Relaxed structures from a DFT study of Sc on Sn's site in SnO2 (P42/mnm)

They can include metastable forms and reference structures, such as a clean host or a free molecule. Learned potentials proposed many of the starting structures, and made any amorphous part.

A periodic cell (O80ScSn39, charge +1, net moment 2 μB), relaxed in HSE06:
120
Lattice="9.5091 -4.7546 -6.3757 -4.7546 -9.5091 6.3757 -9.5091 4.7546 -6.3757" pbc="T T T"
O 0.963 -0.957 -11.24
O 1.451 -3.283 -9.564
O -1.463 -1.43 -9.564
Sc 0.19 -0.19 -9.564
O -3.275 1.451 -9.564
O -3.857 -5.668 -7.964
O -0.912 -3.827 -7.967
O 3.859 -3.844 -7.969
Sn -2.37 -2.387 -7.984
Sn 2.406 -2.408 -7.954
O -3.816 -0.928 -7.972
O -5.64 0.913 -7.975
O 0.963 -0.958 -7.887
O -3.343 -8.037 -6.354
O -1.474 -6.203 -6.367
O 3.299 -6.216 -6.374
Sn 0.002 -4.759 -6.372
Sn 4.764 -4.775 -6.372
Sn -4.759 -4.737 -6.371
O -3.291 -3.291 -6.377
O 1.482 -3.327 -6.36
O 6.226 -3.306 -6.352
O -6.21 -1.461 -6.378
O -1.454 -1.424 -6.394
Sn -4.745 -0.021 -6.379
O -8.027 1.428 -6.392
O -3.283 1.448 -6.4
Sn 0.077 -0.074 -6.311
O -5.686 -8.577 -4.793
O -0.943 -8.589 -4.766
O 3.817 -8.591 -4.788
Sn -2.386 -7.12 -4.765
Sn 2.366 -7.134 -4.781
Sn 7.139 -7.142 -4.768
Sn -7.223 -7.038 -4.779
O -3.847 -5.668 -4.78
O 0.911 -5.685 -4.78
O 5.693 -5.682 -4.78
O -5.694 -3.835 -4.777
O -0.907 -3.815 -4.785
O 3.869 -3.841 -4.777
Sn -7.14 -2.371 -4.782
Sn -2.368 -2.375 -4.784
Sn 2.41 -2.405 -4.773
O -8.591 -0.918 -4.782
O -3.818 -0.924 -4.787
O -5.65 0.91 -4.783
Sn -7.103 2.346 -4.798
O 0.956 -0.949 -4.731
O -1.471 -10.964 -3.188
Sn 0.004 -9.525 -3.188
Sn 4.734 -9.503 -3.188
O 1.45 -8.063 -3.188
O 6.203 -8.068 -3.188
O -3.345 -8.029 -3.188
O -6.211 -6.223 -3.188
O -1.46 -6.186 -3.188
O 3.298 -6.219 -3.188
Sn 4.766 -4.782 -3.188
Sn -9.577 -4.686 -3.188
Sn -4.751 -4.739 -3.188
Sn 0.006 -4.748 -3.188
O -8.081 -3.279 -3.188
O -3.295 -3.291 -3.188
O 1.491 -3.331 -3.188
O -6.208 -1.457 -3.188
O -10.979 -1.442 -3.188
O -1.452 -1.449 -3.188
Sn -9.508 0.002 -3.188
Sn -4.737 -0.017 -3.188
O -3.282 1.443 -3.188
Sn 2.384 -11.895 -1.588
O 0.92 -10.438 -1.584
O -5.686 -8.577 -1.584
O -0.943 -8.589 -1.61
O 3.817 -8.591 -1.588
Sn -2.386 -7.119 -1.611
Sn 2.366 -7.134 -1.595
Sn -7.223 -7.038 -1.597
O -3.847 -5.668 -1.595
O 0.911 -5.685 -1.596
O -8.63 -5.616 -1.607
O -10.478 -3.811 -1.575
O -5.694 -3.835 -1.599
O -0.908 -3.815 -1.591
Sn -7.14 -2.371 -1.594
Sn -2.368 -2.375 -1.592
Sn 2.41 -2.405 -1.603
Sn -11.914 -2.348 -1.589
O -8.591 -0.918 -1.594
O -3.818 -0.924 -1.589
O 0.956 -0.95 -1.645
Sn 0.077 -0.074 -0.065
O -1.433 -10.98 0.013
O 3.297 -10.972 0.022
Sn -0.027 -9.483 -0.014
O -3.343 -8.037 -0.022
O 1.44 -8.047 0.001
O -10.942 -6.226 -0.014
O -6.212 -6.217 -0.022
O -1.474 -6.203 -0.009
Sn 0.002 -4.759 -0.004
Sn -9.536 -4.729 0.014
Sn -4.759 -4.737 -0.005
O -8.07 -3.292 -0.002
O -3.291 -3.291 0.001
O -1.454 -1.425 0.017
O 0.879 -10.37 1.607
O -5.662 -8.601 1.58
O -0.969 -8.565 1.575
Sn -7.125 -7.141 1.588
Sn -2.405 -7.103 1.588
O -8.59 -5.684 1.584
O -3.857 -5.668 1.588
O -0.912 -3.827 1.59
O -1.431 -10.974 3.188
Sn -4.759 -9.498 3.187
O -3.313 -8.037 3.188
O -6.21 -6.223 3.188
O -5.662 -8.601 4.795

A periodic cell (O80ScSn39, net moment 1 μB), relaxed in HSE06:
120
Lattice="9.5091 -4.7546 -6.3757 -4.7546 -9.5091 6.3757 -9.5091 4.7546 -6.3757" pbc="T T T"
O 0.935 -0.933 -11.117
O 1.466 -3.31 -9.55
O -1.459 -1.429 -9.577
O -3.289 1.452 -9.582
Sn 0.085 -0.084 -9.509
O -3.844 -5.666 -7.969
O -0.912 -3.814 -7.971
O 3.851 -3.846 -7.962
Sn -2.376 -2.371 -7.97
Sn 2.407 -2.406 -7.958
O -3.83 -0.919 -7.973
O -5.667 0.919 -7.972
O 0.955 -0.951 -7.914
O -3.306 -8.026 -6.353
O -1.447 -6.191 -6.38
O 3.3 -6.216 -6.373
Sn -4.751 -4.75 -6.371
Sn 4.764 -4.769 -6.369
Sn 0.004 -4.749 -6.375
O -3.297 -3.295 -6.374
O 1.474 -3.314 -6.368
O 6.224 -3.304 -6.354
O -6.21 -1.455 -6.376
O -1.456 -1.452 -6.376
Sn -4.753 -0.001 -6.375
O -3.291 1.45 -6.385
O -8.052 1.457 -6.376
O -0.913 -8.595 -4.775
O 3.826 -8.586 -4.783
Sn -2.362 -7.131 -4.794
Sn 2.369 -7.136 -4.782
Sn 7.131 -7.148 -4.794
Sn -7.224 -7.037 -4.783
O -3.83 -5.669 -4.778
O 0.914 -5.687 -4.781
O 5.678 -5.684 -4.775
O -5.687 -3.835 -4.782
O -0.916 -3.829 -4.78
O 3.847 -3.831 -4.785
Sn -7.136 -2.373 -4.781
Sn -2.373 -2.378 -4.777
Sn 2.38 -2.376 -4.779
O -8.589 -0.921 -4.781
O -3.831 -0.924 -4.785
O 0.924 -0.921 -4.781
O -5.675 0.919 -4.782
Sn -7.133 2.377 -4.774
O -5.701 -8.562 -4.746
O -1.441 -10.978 -3.174
Sn 0.015 -9.526 -3.185
Sn 4.746 -9.502 -3.187
O 1.457 -8.06 -3.184
O -3.329 -8.047 -3.203
O 6.214 -8.05 -3.187
O -6.207 -6.217 -3.206
O -1.463 -6.21 -3.189
O 3.296 -6.214 -3.189
Sn 0.002 -4.756 -3.188
Sn 4.75 -4.761 -3.191
Sn -9.54 -4.723 -3.174
Sn -4.749 -4.745 -3.19
O -8.066 -3.289 -3.186
O -3.298 -3.293 -3.18
O 1.481 -3.33 -3.199
O -10.969 -1.451 -3.174
O -6.208 -1.458 -3.188
O -1.458 -1.456 -3.19
Sn -9.508 -0.004 -3.183
Sn -4.748 -0.005 -3.19
O -3.309 1.462 -3.192
O 0.957 -0.956 -1.667
Sn 2.405 -11.913 -1.597
O 0.933 -10.436 -1.578
O -5.655 -8.608 -1.606
O -0.938 -8.586 -1.612
O 3.83 -8.584 -1.587
Sn -7.12 -7.144 -1.602
Sn -2.389 -7.123 -1.597
Sn 2.375 -7.131 -1.593
O -8.584 -5.677 -1.605
O -3.847 -5.682 -1.599
O 0.918 -5.68 -1.594
O -10.445 -3.829 -1.578
O -5.689 -3.841 -1.6
O -0.916 -3.83 -1.595
Sn -11.908 -2.373 -1.578
Sn -7.134 -2.377 -1.593
Sn -2.367 -2.366 -1.581
Sn 2.386 -2.387 -1.605
O -8.582 -0.918 -1.591
O -3.83 -0.921 -1.593
Sc 0.087 -0.087 -0.081
O -1.441 -10.971 0.005
O 3.303 -10.973 0.021
Sn -4.755 -9.504 0.018
Sn -0.026 -9.481 -0.015
O -3.301 -8.046 -0.001
O 1.445 -8.045 -0.001
O -10.966 -6.215 0
O -6.208 -6.219 -0.009
O -1.461 -6.204 -0.004
Sn -9.509 -4.764 0
Sn -4.764 -4.755 -0.003
Sn 0.002 -4.752 0
O -8.056 -3.304 -0.002
O -3.312 -3.315 -0.007
O -1.476 -1.455 0.022
O 0.886 -10.373 1.595
O -5.679 -8.582 1.592
O -0.938 -8.57 1.592
Sn -7.132 -7.134 1.593
Sn -2.385 -7.115 1.599
O -8.583 -5.683 1.588
O -3.84 -5.669 1.595
O -0.919 -3.84 1.6
O -1.429 -10.978 3.178
Sn -4.758 -9.502 3.192
O -3.298 -8.043 3.188
O -6.22 -6.196 3.183
O -5.673 -8.589 4.758

A periodic cell (O80ScSn39, charge -1), relaxed in HSE06:
120
Lattice="9.5091 -4.7546 -6.3757 -4.7546 -9.5091 6.3757 -9.5091 4.7546 -6.3757" pbc="T T T"
O 0.933 -0.934 -11.121
O 1.465 -3.317 -9.554
O -1.465 -1.458 -9.559
Sn 0 0 -9.581
O -3.318 1.468 -9.554
O -3.829 -5.666 -7.974
O -0.921 -3.827 -7.971
O 3.827 -3.834 -7.965
Sn -2.383 -2.373 -7.973
Sn 2.375 -2.374 -7.97
O -3.844 -0.918 -7.967
O 0.921 -0.921 -7.967
O -5.691 0.927 -7.97
O -3.271 -8.03 -6.376
O -1.436 -6.194 -6.376
O 3.3 -6.21 -6.376
Sn -4.754 -4.759 -6.376
Sn 4.761 -4.752 -6.376
Sn 0.001 -4.749 -6.376
O -3.301 -3.297 -6.376
O 1.454 -3.296 -6.376
O 6.205 -3.293 -6.376
O -6.214 -1.452 -6.376
O -1.462 -1.454 -6.376
Sn -4.767 0.013 -6.376
Sn 0 0 -6.376
O -8.051 1.449 -6.376
O -3.302 1.457 -6.376
O -0.909 -8.588 -4.775
O 3.829 -8.588 -4.783
Sn -7.111 -7.15 -4.777
Sn -2.379 -7.138 -4.793
Sn 2.378 -7.132 -4.783
Sn 7.135 -7.125 -4.793
O -3.829 -5.666 -4.778
O 0.927 -5.675 -4.783
O 5.664 -5.675 -4.775
O -5.673 -3.826 -4.782
O -0.921 -3.827 -4.781
O 3.827 -3.834 -4.787
Sn -7.131 -2.377 -4.782
Sn -2.383 -2.374 -4.779
Sn 2.375 -2.374 -4.782
O -8.59 -0.928 -4.782
O -3.844 -0.918 -4.785
O 0.921 -0.921 -4.785
O -5.691 0.927 -4.782
Sn -7.152 2.396 -4.777
O -5.687 -8.574 -4.746
O -1.436 -10.976 -3.178
Sn 0.009 -9.518 -3.186
Sn 4.756 -9.507 -3.19
O -3.289 -8.05 -3.183
O 1.459 -8.054 -3.187
O 6.207 -8.051 -3.194
O -6.219 -6.192 -3.178
O -1.451 -6.212 -3.194
O 3.296 -6.209 -3.188
Sn -9.5 -4.764 -3.19
Sn -4.753 -4.753 -3.186
Sn 0 -4.756 -3.19
Sn 4.746 -4.745 -3.186
O -8.05 -3.3 -3.188
O -3.302 -3.296 -3.181
O 1.465 -3.316 -3.198
O -10.961 -1.458 -3.181
O -6.213 -1.454 -3.188
O -1.465 -1.458 -3.193
Sn -9.51 -0.001 -3.186
Sn -4.763 0.01 -3.19
Sn 0 0 -3.17
O -3.318 1.468 -3.198
Sn 2.398 -11.904 -1.599
O 0.937 -10.435 -1.594
O -5.675 -8.588 -1.591
O -0.91 -8.59 -1.591
O 3.836 -8.581 -1.594
Sn -7.128 -7.135 -1.594
Sn -2.371 -7.135 -1.597
Sn 2.378 -7.132 -1.594
O -8.58 -5.675 -1.589
O -3.833 -5.682 -1.595
O 0.919 -5.682 -1.593
O -10.418 -3.834 -1.601
O -5.68 -3.834 -1.593
O -0.925 -3.842 -1.598
Sn -11.888 -2.384 -1.582
Sn -7.131 -2.377 -1.593
Sn -2.375 -2.37 -1.582
Sn 2.357 -2.359 -1.599
O -8.582 -0.92 -1.593
O -3.845 -0.92 -1.601
O 0.933 -0.934 -1.631
O -1.452 -10.966 0
O 3.298 -10.957 0
Sn 0.014 -9.521 0
O -3.292 -8.054 0
O 1.461 -8.056 0
O -10.958 -6.216 0
O -6.208 -6.212 0
O -1.452 -6.211 0
Sn -9.514 -4.757 0
Sn -4.755 -4.76 0
Sn 0 -4.749 0
O -8.054 -3.299 0
O -3.317 -3.315 0
O -1.483 -1.479 0
Sc 0 0 0
O 0.937 -10.435 1.594
O -5.675 -8.588 1.591
O -0.91 -8.59 1.591
Sn -7.128 -7.135 1.594
Sn -2.371 -7.135 1.597
O -8.58 -5.675 1.589
O -3.833 -5.682 1.595
O -0.925 -3.842 1.598
O -1.436 -10.976 3.178
O -3.289 -8.05 3.183
O -6.219 -6.192 3.178
O -5.687 -8.574 4.745

A periodic cell (O80ScSn39, charge +1, net moment 2 μB), relaxed in DD-r2SCAN (24.3% exact exchange):
120
Lattice="9.4416 -4.7208 -6.343 -4.7208 -9.4416 6.343 -9.4416 4.7208 -6.343" pbc="T T T"
O 0.965 -0.959 -11.191
O 1.443 -3.264 -9.514
O -1.45 -1.422 -9.514
Sc 0.2 -0.2 -9.514
O -3.249 1.437 -9.514
O -3.825 -5.632 -7.923
O -0.903 -3.802 -7.925
O 3.836 -3.82 -7.928
Sn -2.349 -2.374 -7.942
Sn 2.396 -2.397 -7.912
O -3.782 -0.926 -7.93
O -5.597 0.905 -7.934
O 0.965 -0.959 -7.838
O -1.439 -1.415 -6.36
O -7.966 1.411 -6.359
O -3.257 1.433 -6.368
O -3.319 -7.984 -6.321
O -1.458 -6.16 -6.334
O 3.282 -6.173 -6.341
Sn -4.723 -4.707 -6.338
Sn 0.006 -4.729 -6.339
Sn 4.736 -4.745 -6.339
O -3.266 -3.274 -6.344
O 1.476 -3.31 -6.326
O 6.184 -3.288 -6.318
O -6.159 -1.452 -6.345
Sn 0.082 -0.078 -6.275
Sn -4.705 -0.024 -6.347
O -5.645 -8.517 -4.769
O 3.791 -8.531 -4.763
Sn 2.353 -7.086 -4.756
Sn -7.169 -6.99 -4.753
O 0.91 -5.651 -4.755
O -3.815 -5.633 -4.756
O 5.66 -5.647 -4.755
O -5.652 -3.81 -4.751
O -0.898 -3.789 -4.76
O 3.845 -3.816 -4.751
Sn -7.085 -2.358 -4.757
Sn -2.347 -2.363 -4.76
O -8.523 -0.916 -4.757
O -3.784 -0.923 -4.762
O -5.606 0.901 -4.758
Sn -7.046 2.323 -4.774
O -0.935 -8.529 -4.742
Sn -2.365 -7.072 -4.74
Sn 7.092 -7.095 -4.744
Sn 2.398 -2.393 -4.747
O 0.956 -0.949 -4.704
O -1.455 -10.887 -3.171
Sn 0.007 -9.46 -3.171
Sn 4.703 -9.438 -3.171
O -3.32 -7.973 -3.171
O 1.442 -8.011 -3.171
O 6.161 -8.017 -3.171
O -6.162 -6.18 -3.171
O 3.281 -6.177 -3.171
O -1.444 -6.143 -3.171
Sn 4.738 -4.751 -3.171
Sn -9.507 -4.654 -3.171
Sn -4.714 -4.71 -3.171
Sn 0.01 -4.718 -3.171
O -8.023 -3.259 -3.171
O -3.269 -3.274 -3.171
O 1.484 -3.314 -3.171
O -10.896 -1.433 -3.171
O -6.157 -1.448 -3.171
O -1.436 -1.44 -3.171
Sn -9.436 -0.002 -3.171
Sn -4.697 -0.022 -3.171
O -3.256 1.428 -3.171
Sn 2.37 -11.814 -1.579
O 0.918 -10.369 -1.575
O -5.645 -8.517 -1.574
O -0.935 -8.53 -1.601
O 3.791 -8.531 -1.58
Sn -2.365 -7.072 -1.603
Sn 2.353 -7.086 -1.586
Sn -7.169 -6.99 -1.589
O 0.91 -5.651 -1.588
O -8.565 -5.578 -1.599
O -3.815 -5.633 -1.586
O -10.404 -3.785 -1.566
O -5.652 -3.81 -1.591
O -0.898 -3.789 -1.583
Sn -7.085 -2.358 -1.586
Sn -2.347 -2.363 -1.583
Sn 2.398 -2.393 -1.595
Sn -11.826 -2.334 -1.58
O -8.523 -0.916 -1.586
O -3.784 -0.923 -1.58
O 0.956 -0.949 -1.639
Sn 0.082 -0.078 -0.067
O -1.415 -10.905 0.014
O 3.279 -10.895 0.023
Sn -0.024 -9.418 -0.014
O -3.319 -7.984 -0.021
O 1.431 -7.994 0.002
O -10.857 -6.184 -0.014
O -6.163 -6.174 -0.023
O -1.458 -6.16 -0.009
Sn -9.466 -4.697 0.014
Sn -4.723 -4.707 -0.005
Sn 0.006 -4.729 -0.003
O -8.01 -3.273 -0.001
O -3.266 -3.274 0.002
O -1.439 -1.415 0.018
O 0.877 -10.299 1.6
O -5.62 -8.541 1.573
O -0.962 -8.505 1.566
Sn -7.071 -7.093 1.58
Sn -2.385 -7.055 1.58
O -8.523 -5.649 1.576
O -3.825 -5.632 1.581
O -0.903 -3.802 1.582
O -1.415 -10.897 3.172
Sn -4.722 -9.434 3.172
O -3.288 -7.984 3.172
O -6.161 -6.18 3.172
O -5.62 -8.541 4.771

A periodic cell (O80ScSn39, net moment 1 μB), relaxed in DD-r2SCAN (24.3% exact exchange):
120
Lattice="9.4416 -4.7208 -6.343 -4.7208 -9.4416 6.343 -9.4416 4.7208 -6.343" pbc="T T T"
O 0.934 -0.931 -11.054
O 1.456 -3.291 -9.5
O -1.446 -1.417 -9.528
Sn 0.087 -0.087 -9.457
O -3.267 1.44 -9.533
O -3.815 -5.628 -7.928
O -0.905 -3.786 -7.93
O 3.824 -3.819 -7.92
Sn -2.358 -2.356 -7.929
Sn 2.391 -2.391 -7.916
O -3.799 -0.916 -7.932
O 0.952 -0.948 -7.871
O -5.626 0.912 -7.93
O -3.269 1.437 -6.352
O -3.284 -7.968 -6.319
O 3.279 -6.171 -6.34
O -1.434 -6.145 -6.347
Sn -4.717 -4.718 -6.338
Sn 0.005 -4.716 -6.342
Sn 4.732 -4.737 -6.336
O -3.275 -3.274 -6.342
O 1.463 -3.294 -6.334
O 6.179 -3.282 -6.32
O -6.163 -1.444 -6.343
O -1.443 -1.441 -6.343
Sn -4.717 -0.004 -6.342
O -7.995 1.443 -6.343
O 3.798 -8.524 -4.758
Sn -2.345 -7.08 -4.768
Sn 2.353 -7.086 -4.757
Sn 7.081 -7.099 -4.768
Sn -7.175 -6.985 -4.758
O 0.909 -5.65 -4.756
O -3.8 -5.632 -4.752
O -5.648 -3.807 -4.757
O -0.91 -3.801 -4.755
O 3.819 -3.803 -4.76
Sn -7.085 -2.357 -4.756
Sn -2.356 -2.363 -4.752
Sn 2.365 -2.36 -4.754
O -8.525 -0.918 -4.756
O -3.801 -0.921 -4.76
O 0.921 -0.917 -4.757
O -5.635 0.912 -4.757
O -5.663 -8.499 -4.717
O -0.908 -8.533 -4.749
O 5.641 -5.647 -4.749
Sn -7.079 2.357 -4.749
O -1.427 -10.9 -3.157
Sn 0.015 -9.459 -3.169
Sn 4.713 -9.435 -3.17
O -3.308 -7.991 -3.186
O 1.445 -8.005 -3.167
O 6.169 -7.996 -3.17
O -6.161 -6.172 -3.19
O -1.451 -6.165 -3.172
O 3.275 -6.169 -3.172
Sn -9.473 -4.689 -3.157
Sn -4.715 -4.712 -3.173
Sn 0.003 -4.723 -3.171
Sn 4.718 -4.729 -3.174
O -8.01 -3.267 -3.169
O -3.276 -3.273 -3.163
O 1.471 -3.312 -3.183
O -10.889 -1.44 -3.157
O -6.161 -1.447 -3.171
O -1.446 -1.445 -3.174
Sn -9.439 -0.006 -3.166
Sn -4.713 -0.007 -3.173
O -3.288 1.45 -3.175
O 0.956 -0.955 -1.665
Sn 2.387 -11.827 -1.587
O 0.928 -10.363 -1.569
O -5.617 -8.546 -1.597
O -0.933 -8.524 -1.604
O 3.801 -8.522 -1.578
Sn -7.069 -7.094 -1.593
Sn -2.372 -7.073 -1.589
Sn 2.359 -7.081 -1.584
O -8.52 -5.639 -1.597
O -3.818 -5.644 -1.59
O 0.915 -5.643 -1.585
O -10.373 -3.8 -1.568
O -5.65 -3.812 -1.592
O -0.91 -3.802 -1.587
Sn -11.824 -2.357 -1.569
Sn -7.082 -2.361 -1.584
Sn -2.349 -2.35 -1.573
Sn 2.372 -2.374 -1.597
O -8.519 -0.915 -1.582
O -3.8 -0.918 -1.584
Sc 0.091 -0.091 -0.081
O -1.428 -10.892 0.006
O 3.281 -10.893 0.022
Sn -4.721 -9.438 0.019
Sn -0.027 -9.413 -0.014
O -3.28 -7.991 -0.001
O 1.433 -7.99 -0.001
O -10.885 -6.17 0
O -6.162 -6.174 -0.008
O -1.448 -6.159 -0.004
Sn -9.441 -4.731 0.001
Sn -4.731 -4.722 -0.003
Sn 0.002 -4.719 0
O -8 -3.284 -0.002
O -3.289 -3.295 -0.007
O -1.466 -1.445 0.023
O 0.88 -10.298 1.587
O -5.64 -8.52 1.584
O -0.935 -8.507 1.584
Sn -7.081 -7.084 1.585
Sn -2.368 -7.064 1.591
O -8.52 -5.645 1.581
O -3.812 -5.631 1.588
O -0.914 -3.812 1.592
O -1.414 -10.901 3.162
Sn -4.724 -9.435 3.174
O -3.276 -7.988 3.171
O -6.175 -6.15 3.167
O -5.635 -8.526 4.731

A periodic cell (O80ScSn39, charge -1), relaxed in DD-r2SCAN (24.3% exact exchange):
120
Lattice="9.4416 -4.7208 -6.343 -4.7208 -9.4416 6.343 -9.4416 4.7208 -6.343" pbc="T T T"
O 0.93 -0.932 -11.059
O 1.453 -3.296 -9.505
O -1.453 -1.446 -9.509
Sn 0 0 -9.531
O -3.298 1.457 -9.504
O -3.801 -5.628 -7.933
O -0.917 -3.798 -7.929
O 3.797 -3.806 -7.923
Sn -2.366 -2.357 -7.932
Sn 2.358 -2.357 -7.929
O -3.815 -0.914 -7.926
O 0.916 -0.916 -7.925
O -5.652 0.921 -7.928
O -3.248 -7.972 -6.343
O 3.278 -6.164 -6.343
O -1.426 -6.148 -6.343
Sn -4.721 -4.726 -6.343
Sn 0.001 -4.715 -6.343
Sn 4.726 -4.719 -6.343
O -3.28 -3.276 -6.343
O 1.442 -3.275 -6.343
O 6.156 -3.27 -6.343
O -6.169 -1.44 -6.343
O -1.45 -1.442 -6.343
Sn -4.733 0.011 -6.343
Sn 0 0 -6.343
O -7.995 1.435 -6.343
O -3.281 1.445 -6.343
O -0.905 -8.525 -4.75
O 3.799 -8.525 -4.758
Sn -7.064 -7.096 -4.752
Sn -2.363 -7.088 -4.768
Sn 2.36 -7.081 -4.758
Sn 7.084 -7.074 -4.768
O -3.801 -5.628 -4.753
O 0.921 -5.637 -4.758
O 5.625 -5.637 -4.75
O -5.635 -3.797 -4.758
O -0.917 -3.798 -4.756
O 3.797 -3.806 -4.762
Sn -7.081 -2.36 -4.757
Sn -2.366 -2.357 -4.754
Sn 2.358 -2.357 -4.757
O -8.528 -0.923 -4.758
O -3.815 -0.914 -4.76
O 0.916 -0.916 -4.76
O -5.652 0.921 -4.757
Sn -7.099 2.376 -4.752
O -5.651 -8.51 -4.716
O -1.423 -10.898 -3.161
Sn 0.008 -9.45 -3.17
Sn 4.721 -9.44 -3.173
O -3.268 -7.995 -3.165
O 1.446 -7.999 -3.171
O 6.16 -7.996 -3.177
O -1.44 -6.166 -3.178
O 3.274 -6.163 -3.171
O -6.175 -6.145 -3.162
Sn -9.433 -4.729 -3.173
Sn -4.72 -4.719 -3.169
Sn -0.001 -4.722 -3.173
Sn 4.712 -4.712 -3.17
O -7.995 -3.278 -3.172
O -3.281 -3.275 -3.165
O 1.453 -3.296 -3.181
O -10.882 -1.445 -3.165
O -6.168 -1.442 -3.172
O -1.453 -1.446 -3.177
Sn -9.442 -0.001 -3.169
Sn -4.73 0.009 -3.173
Sn 0 0 -3.155
O -3.298 1.457 -3.181
Sn 2.378 -11.817 -1.59
O 0.931 -10.362 -1.585
O -5.637 -8.525 -1.582
O -0.906 -8.527 -1.583
O 3.807 -8.518 -1.585
Sn -7.079 -7.084 -1.586
Sn -2.355 -7.084 -1.589
Sn 2.36 -7.081 -1.585
O -8.518 -5.636 -1.58
O -3.805 -5.643 -1.586
O 0.914 -5.644 -1.585
O -10.347 -3.804 -1.592
O -5.642 -3.804 -1.585
O -0.921 -3.813 -1.59
Sn -11.805 -2.367 -1.575
Sn -7.081 -2.36 -1.584
Sn -2.358 -2.353 -1.575
Sn 2.343 -2.345 -1.59
O -8.521 -0.916 -1.584
O -3.816 -0.916 -1.592
O 0.93 -0.932 -1.627
O -1.44 -10.886 0
O 3.274 -10.876 0
Sn 0.012 -9.452 0
O -3.271 -7.999 0
O 1.447 -8.001 0
O -10.878 -6.171 0
O -6.163 -6.166 0
O -1.441 -6.165 0
Sn -9.448 -4.722 0
Sn -4.722 -4.726 0
Sn -0.001 -4.715 0
O -7.999 -3.277 0
O -3.296 -3.293 0
O -1.473 -1.469 0
Sc 0 0 0
O 0.931 -10.362 1.586
O -5.637 -8.525 1.583
O -0.906 -8.527 1.583
Sn -7.079 -7.084 1.586
Sn -2.355 -7.084 1.589
O -8.518 -5.636 1.581
O -3.805 -5.643 1.587
O -0.921 -3.813 1.59
O -1.423 -10.898 3.162
O -3.268 -7.995 3.166
O -6.175 -6.145 3.162
O -5.651 -8.51 4.716

A periodic cell (O80ScSn39, charge +1, net moment 2 μB), relaxed in HSEsol:
120
Lattice="9.4363 -4.7181 -6.3447 -4.7181 -9.4363 6.3447 -9.4363 4.7181 -6.3447" pbc="T T T"
O 0.96 -0.954 -11.186
O 1.443 -3.262 -9.517
O -1.451 -1.417 -9.517
Sc 0.19 -0.189 -9.517
O -3.243 1.432 -9.517
O -3.822 -5.628 -7.926
O -0.902 -3.799 -7.928
O 3.833 -3.817 -7.93
Sn -2.35 -2.372 -7.944
Sn 2.391 -2.393 -7.915
O -3.784 -0.926 -7.933
O -5.593 0.905 -7.936
O 0.96 -0.954 -7.848
O -1.441 -1.414 -6.363
O -7.962 1.412 -6.36
O -3.252 1.43 -6.368
O -3.315 -7.977 -6.323
O -1.457 -6.158 -6.336
O 3.278 -6.171 -6.343
Sn -4.719 -4.705 -6.34
Sn 0.006 -4.726 -6.341
Sn 4.731 -4.742 -6.341
O -3.263 -3.27 -6.346
O 1.475 -3.306 -6.329
O 6.184 -3.288 -6.321
O -6.158 -1.453 -6.346
Sn 0.077 -0.073 -6.283
Sn -4.705 -0.024 -6.348
O -5.636 -8.516 -4.766
O 3.79 -8.528 -4.764
Sn 2.351 -7.083 -4.758
Sn -7.157 -6.994 -4.755
O -3.811 -5.627 -4.757
O 0.908 -5.646 -4.756
O 5.652 -5.644 -4.757
O -5.648 -3.81 -4.753
O -0.897 -3.787 -4.762
O 3.843 -3.813 -4.753
Sn -7.082 -2.357 -4.758
Sn -2.346 -2.36 -4.761
O -8.52 -0.915 -4.758
O -3.784 -0.922 -4.763
O -5.603 0.902 -4.759
Sn -7.045 2.325 -4.774
O -0.933 -8.527 -4.743
Sn -2.363 -7.068 -4.742
Sn 7.087 -7.09 -4.745
Sn 2.394 -2.389 -4.75
O 0.953 -0.945 -4.709
O -1.455 -10.882 -3.172
Sn 0.007 -9.455 -3.172
Sn 4.701 -9.433 -3.172
O -3.321 -7.968 -3.172
O 1.442 -8.006 -3.172
O 6.159 -8.011 -3.172
O -6.154 -6.181 -3.172
O 3.277 -6.174 -3.172
O -1.444 -6.141 -3.172
Sn -9.497 -4.656 -3.172
Sn -4.71 -4.707 -3.172
Sn 0.01 -4.714 -3.172
Sn 4.733 -4.748 -3.172
O -8.016 -3.257 -3.172
O -3.267 -3.269 -3.172
O 1.483 -3.309 -3.172
O -10.889 -1.434 -3.172
O -6.155 -1.448 -3.172
O -1.436 -1.44 -3.172
Sn -9.431 -0.001 -3.172
Sn -4.697 -0.02 -3.172
O -3.254 1.428 -3.172
Sn 2.369 -11.808 -1.58
O 0.918 -10.363 -1.576
O -5.637 -8.516 -1.578
O -0.933 -8.527 -1.602
O 3.79 -8.528 -1.58
Sn -2.363 -7.068 -1.603
Sn 2.351 -7.083 -1.587
Sn -7.157 -6.994 -1.59
O -8.557 -5.579 -1.599
O -3.811 -5.627 -1.587
O 0.908 -5.646 -1.588
O -10.395 -3.786 -1.567
O -5.648 -3.81 -1.592
O -0.897 -3.787 -1.583
Sn -7.082 -2.357 -1.586
Sn -2.346 -2.36 -1.584
Sn 2.395 -2.389 -1.595
Sn -11.818 -2.334 -1.581
O -8.52 -0.915 -1.586
O -3.784 -0.922 -1.581
O 0.953 -0.945 -1.635
Sn 0.077 -0.073 -0.062
O -1.417 -10.899 0.013
O 3.28 -10.893 0.022
Sn -0.022 -9.415 -0.013
O -3.315 -7.977 -0.022
O 1.431 -7.989 0.002
O -10.853 -6.181 -0.013
O -6.157 -6.174 -0.021
O -1.457 -6.158 -0.008
Sn -9.458 -4.697 0.013
Sn -4.719 -4.705 -0.005
Sn 0.006 -4.726 -0.003
O -8.005 -3.271 -0.001
O -3.263 -3.27 0.002
O -1.441 -1.415 0.018
O 0.88 -10.297 1.6
O -5.616 -8.536 1.574
O -0.958 -8.504 1.567
Sn -7.067 -7.09 1.58
Sn -2.381 -7.052 1.581
O -8.519 -5.645 1.576
O -3.822 -5.628 1.581
O -0.902 -3.799 1.583
O -1.416 -10.892 3.172
Sn -4.719 -9.429 3.173
O -3.284 -7.979 3.173
O -6.158 -6.178 3.172
O -5.616 -8.536 4.771
